Computed values

| Crystal | Space group | Theory | Result |
|---|---|---|---|
| Ti₅NbC₃ | C2/m, monoclinic | r2SCAN meta-GGA | hyperbolic bandwidth 0.00 eV; CIELAB chroma 2; CIELAB lightness 73; a* value -2; color coordinate b* 0.0; minimum ħω_p over polarizations 2.93 eV |
| TiPt4Zn3 | Pmma | r2SCAN meta-GGA | hyperbolic bandwidth 0.00 eV; CIELAB chroma 0.0; CIELAB lightness 78; a* value 0.00; color coordinate b* 0.0; minimum ħω_p over polarizations 3.52 eV |
| Cu3Cr4Te8 | Imm2 | r2SCAN meta-GGA | hyperbolic bandwidth 0.00 eV; CIELAB chroma 3; CIELAB lightness 69; a* value -1; color coordinate b* 3; minimum ħω_p over polarizations 2.11 eV |
| Zr₂GeAs₃ | P4̄m2, tetragonal | r2SCAN meta-GGA | hyperbolic bandwidth 0.00 eV; CIELAB chroma 4; CIELAB lightness 75; a* value -2; color coordinate b* -3; minimum ħω_p over polarizations 1.79 eV |
| ScNi₅ | P6/mmm, hexagonal | r2SCAN meta-GGA | hyperbolic bandwidth 0.00 eV; CIELAB chroma 3; CIELAB lightness 83; a* value 0.00; color coordinate b* 3; minimum ħω_p over polarizations 4.30 eV |
| 1T'-TaTe2 | C2/m | r2SCAN+D4 | hyperbolic bandwidth 0.00 eV; CIELAB chroma 4; CIELAB lightness 69; a* value 0.00; color coordinate b* 4; minimum ħω_p over polarizations 1.37 eV |
| Zr₂NiGe₂ | C2/m, monoclinic | r2SCAN meta-GGA | hyperbolic bandwidth 0.00 eV; CIELAB chroma 4; CIELAB lightness 75; a* value 2; color coordinate b* 4; minimum ħω_p over polarizations 2.55 eV |
| CaCdPb | P6̄2m, hexagonal | r2SCAN meta-GGA | hyperbolic bandwidth 0.00 eV; CIELAB chroma 2; CIELAB lightness 82; a* value 0.00; color coordinate b* 2; minimum ħω_p over polarizations 1.99 eV |
| Tm₆Ni₂Pb | Immm, orthorhombic | r2SCAN meta-GGA | hyperbolic bandwidth 0.00 eV; CIELAB chroma 3; CIELAB lightness 77; a* value 1; color coordinate b* 3; minimum ħω_p over polarizations 1.27 eV |
| Th₅Cu₆ | Cmmm, orthorhombic | r2SCAN meta-GGA | hyperbolic bandwidth 0.00 eV; CIELAB chroma 6; CIELAB lightness 87; a* value -2; color coordinate b* 6; minimum ħω_p over polarizations 3.00 eV |
| Sc₄Co₃Ru | P4/mmm, tetragonal | r2SCAN meta-GGA | hyperbolic bandwidth 0.00 eV; CIELAB chroma 2; CIELAB lightness 75; a* value -2; color coordinate b* 1; minimum ħω_p over polarizations 1.89 eV |
| PuSb | P4/mmm, tetragonal | r2SCAN meta-GGA | hyperbolic bandwidth 0.16 eV; CIELAB chroma 1; CIELAB lightness 74; a* value 1; color coordinate b* 0.0; minimum ħω_p over polarizations 1.21 eV |
| W₅Ge₃ | I4/mcm, tetragonal | r2SCAN meta-GGA | hyperbolic bandwidth 0.00 eV; CIELAB chroma 3; CIELAB lightness 77.4; a* value 2; color coordinate b* -2; minimum ħω_p over polarizations 3.33 eV |
| V₅GaC₂ | Immm, orthorhombic | r2SCAN meta-GGA | hyperbolic bandwidth 0.00 eV; CIELAB chroma 2; CIELAB lightness 78.1; a* value 1; color coordinate b* 1; minimum ħω_p over polarizations 2.49 eV |
| Co₂Ge | Pnma, orthorhombic | r2SCAN meta-GGA | hyperbolic bandwidth 0.00 eV; CIELAB chroma 5; CIELAB lightness 78.8; a* value 1; color coordinate b* 5; minimum ħω_p over polarizations 2.93 eV |
| η-Ti₃NiAl₂N | - | r2SCAN meta-GGA | hyperbolic bandwidth 0.00 eV; CIELAB chroma 5; CIELAB lightness 74; a* value 5; color coordinate b* 2; minimum ħω_p over polarizations 1.61 eV |
| Bi₂In₂Te₅ | P3̄m1, trigonal | r2SCAN meta-GGA | hyperbolic bandwidth 0.00 eV; CIELAB chroma 4; CIELAB lightness 83; a* value 0.00; color coordinate b* -4; minimum ħω_p over polarizations 2.73 eV |
| CaRh₃Ge₇ | R3̄c, rhombohedral | r2SCAN meta-GGA | hyperbolic bandwidth 0.00 eV; CIELAB chroma 2; CIELAB lightness 77; a* value 1; color coordinate b* -1; minimum ħω_p over polarizations 2.15 eV |
| Fe₅AlSi₄ | P4/mmm, tetragonal | r2SCAN meta-GGA | hyperbolic bandwidth 0.00 eV; CIELAB chroma 3; CIELAB lightness 74; a* value -2; color coordinate b* 2; minimum ħω_p over polarizations 3.35 eV |
| Cs₄Au₇Sn₂ | R3̄m, rhombohedral | r2SCAN meta-GGA | hyperbolic bandwidth 0.00 eV; CIELAB chroma 12.9; CIELAB lightness 66; a* value -3; color coordinate b* -13; minimum ħω_p over polarizations 1.95 eV |
| Tm2Ir3Ga9 | Cmcm | r2SCAN meta-GGA | hyperbolic bandwidth 0.00 eV; CIELAB chroma 1; CIELAB lightness 76; a* value -1; color coordinate b* -1; minimum ħω_p over polarizations 2.82 eV |
| TiS | P-6m2 | r2SCAN meta-GGA | hyperbolic bandwidth 0.00 eV; CIELAB chroma 1; CIELAB lightness 75; a* value 0.00; color coordinate b* -1; solar absorption efficiency of a flat surface 50 % |
| Y₂AuAl | Amm2, orthorhombic | r2SCAN meta-GGA | hyperbolic bandwidth 0.07 eV; CIELAB chroma 16; CIELAB lightness 79.2; a* value -5; color coordinate b* 15; minimum ħω_p over polarizations 2.28 eV |
| CrB-type ZrAl | Cmcm | r2SCAN meta-GGA | hyperbolic bandwidth 0.00 eV; CIELAB chroma 3; CIELAB lightness 74; a* value 2; color coordinate b* 2; minimum ħω_p over polarizations 3.31 eV |